Calculated properties

compound	space group	method	energy of formation [eV/atom]
SiGe	I-4m2	AM05	0.2